First-principles data

When a 2D slab of ordered PtSe1.5Te0.5 in C2/m (number of layers: 2) is calculated with DFT (r2SCAN), the ionization energy is 4.9 eV.